Chevrel phase CaMo$_{6}$S$_{8}$, Se$_\text{S}$ (next to 1 Ca and 3 Mo), on 1 of 16 sublattice sites; r2SCAN; energy of substitution: 0.6 eV
Si (Ia-3), Ru substituting for Si, 1 in 64; PET-OMat-S (machine-learned potential); energy of substitution: 0.5 eV
NaAlPb$_{2}$O$_{6}$ (R3), Pd$_\text{Na}$, on 1 of 4 sublattice sites; SCAN (remark: doubtful: it includes the strain energy of another functional's geometry); energy of substitution: 3.1 eV
AgNCO (P2$_{1}$/m), Bi$_\text{C}$, on 1 of 8 sublattice sites; r2SCAN (remark: doubtful: it includes the strain energy of another functional's geometry); energy of substitution: 3.6 eV
RbSb (P21/c), Bi substituting for Sb (8-fold site), 1 in 16; LDA (remark: doubtful: it includes the strain energy of another functional's geometry); energy of substitution: 0.2 eV
SrSi$_{7}$P$_{10}$ (P1), Ge$_\text{P}$ (site 3 of 10), on 1 of 20 sublattice sites; r2SCAN; energy of substitution: 1.5 eV
Sr$_{3}$GeO (Imma), As$_\text{Ge}$, on 1 of 8 sublattice sites; SCAN+rVV10 (remark: doubtful: it includes the strain energy of another functional's geometry); energy of substitution: -0.8 eV
Ru$_{2}$PtCoAl$_{4}$ (P4/mmm), Fe$_\text{Ru}$ (site 1 of 2), on 1 of 8 sublattice sites; MS0 (remark: doubtful: it includes the strain energy of another functional's geometry); energy of substitution: -0.1 eV
Cu$_{2}$CdSnTe$_{4}$ (I$\bar{4}$2m), Ir$_\text{Cd}$, on 1 of 4 sublattice sites; r2SCAN+D3(BJ); energy of substitution: 2.2 eV
Co$_{2}$HfSi$_{2}$ (I4/mmm), Ga$_\text{Si}$, on 1 of 10 sublattice sites; OFR2 (remark: doubtful: it includes the strain energy of another functional's geometry); energy of substitution: 1.1 eV
Ba$_{3}$Pt$_{4}$Sn$_{4}$ (I$\bar{4}$2m), La$_\text{Ba}$, on 1 of 9 sublattice sites; r2SCAN; energy of substitution: -0.3 eV
SrMg$_{2}$Pd (Cmcm), Ba$_\text{Sr}$, on 1 of 8 sublattice sites; HSE06; energy of substitution: 0.1 eV
Sc$_{7}$Te (Cmcm), Cl$_\text{Te}$, on 1 of 4 sublattice sites; HSE06 (remark: doubtful: it includes the strain energy of another functional's geometry); energy of substitution: 0.6 eV
Ra2ScSbO6 (Fm-3m), Hf substituting for Sc, 1 in 4; LDA; energy of substitution: 1.2 eV
Ca$_{2}$Ir$_{4}$CuGe$_{3}$ (C222), Al$_\text{Ge}$ (4-fold site), on 1 of 9 sublattice sites; PET-OMat-S (machine-learned potential); energy of substitution: -0.4 eV
Ti$_{2}$CrRh$_{2}$CoAl$_{2}$ (P$\bar{4}$m2), Ru$_\text{Rh}$ (site 1 of 2), on 1 of 8 sublattice sites; PBEsol (remark: doubtful); energy of substitution: 0.5 eV